DFT results

crystal; case; theory; remark; result
Si₂₈B₆P₄O₇₅ model of BPSG with three B and two P for every 14 Si; reaction Si-O + NH3 → Si-NH2 + H-O of one molecule with one Si-O bond, at one 1.61 Å bond picked as typical, with the attacked Si bonded to 4 O, and the leaving O to 2 Si at an angle of 139° to the bond; r2SCAN+rVV10; "this method missed its lab check on reaction energies; the glass is a bond-switching model; other bonds change too"; energy of reaction from the separated gas molecule and glass, negative when energetically favored 0.67 eV
Mo(110) with 3.6 F per nm² on its terrace; etch step *MoF + *F → MoF2(g) (the Mo is an adatom, and takes F from the terrace), 1.12 nm² cell; rev-vdW-DF2//r2SCAN+rVV10; "not checked against measurements; the open-shell product is less sure"; "ΔE_rxn (to separated products) 5.30 eV; ΔE_des of the gaseous product 5.11 eV; desorption energy of the gas-phase product from its most stable adsorbed configuration found 5.56 eV"
CH₂CC* → CH₂* + C2* on the Si-terminated (10-11) surface of hexagonal MoSi₂; -; optB88-vdW//rev-vdW-DF2; not checked against measurements; surface reaction energy ΔE, each adsorbate in its own cell 0.16 eV
amorphous-phase Hf₂Si₂O₅N₂; reaction Hf-N + HF → Hf-F + H-N of one molecule with one Hf-N bond, at one 2.12 Å bond picked for a low product, with the attacked Hf bonded to 3 N and 3 O, and the leaving N to 2 Si and 1 Hf at angles of 121° and 123° to the bond; r2SCAN on r2SCAN+rVV10 geometries; "the same calculation in r2SCAN+rVV10 missed its lab check on reaction energies; a learned potential made the glass; other bonds change too; the search is unsure in glasses with a metal; the molecule splits at another bond first; the attacked bond doesn't fully break"; energy of reaction from the separated gas molecule and glass, negative when energetically favored -1.98 eV
surface step CuI* + Si* → Cu* + SiI* on a Cu(111) surface; -; rev-vdW-DF2; this method puts whole depositions too far uphill; surface reaction energy ΔE, each adsorbate in its own cell 0.32 eV
Al(CH₂CHCH₂)I* fragmentation step giving AlI* + CH₂CHCH₂* on a CoAl(110) slab with an Al/Co mixed termination; -; r2SCAN+rVV10//rev-vdW-DF2; "this method puts whole depositions too far uphill; the slab's lower magnetic state isn't used"; surface reaction energy ΔE, each adsorbate in its own cell -0.12 eV
AlHCl(a) → AlCl(a) + H(a) on the Al-terminated (110) face of Al₃Ta; -; r2SCAN+rVV10//rev-vdW-DF2; this method puts whole depositions too far uphill; surface reaction energy ΔE, each adsorbate in its own cell 0.73 eV
the reaction CH3NH* → CH3N* + H* on N-terminated ε-TaN(10-11); -; RPBE//rev-vdW-DF2; not checked against measurements; surface reaction energy ΔE, each adsorbate in its own cell -0.62 eV
amorphous MoO3 with 4.1 OH per nm² (a model of molybdenum's native oxide); reaction O-H* + MoOCl4 → O-MoCl4(OH)*, 1.46 nm² cell; rev-vdW-DF2//r2SCAN+rVV10; "not checked against measurements; one patch of a glass that a learned potential made"; reaction energy from the separated reactants to the adsorbed products 0.03 eV
loss of Br from Al(CH₃CH(CH₂)CH₃)Br* to form Al(CH₃CH(CH₂)CH₃)* and Br* on the mixed Al/Sc termination of Al₃Sc(111); -; r2SCAN+rVV10//rev-vdW-DF2; this method puts whole depositions too far uphill; surface reaction energy ΔE, each adsorbate in its own cell -0.06 eV
amorphous SiO2 with 4.1 OH per nm²; "reaction [C4H11O2Si]* + Ru(tmm)(CO)3 → [C4H11O2Si]Ru(tmm)(CO)2* + CO (Ru(tmm)(CO)3 = tricarbonyl(trimethylenemethane)ruthenium) at a full inhibitor layer of butyltrihydroxysilane (bound by Si(nBu)(OH)3 + H* → SiC4H11O2* + H2O; 2.8 per nm²), 1.45 nm² cell"; r2SCAN+rVV10; "not checked against measurements; one patch of a glass that a learned potential made; the slab has a lower form"; reaction energy from the separated reactants to the adsorbed products 0.67 eV
the reaction Ru(tmm)(CO)2* → Ru(tmm)(CO)* + CO* on Ru(10-11); tmm: trimethylenemethane; RPBE//rev-vdW-DF2; this method puts whole depositions too far uphill; surface reaction energy ΔE, each adsorbate in its own cell -0.53 eV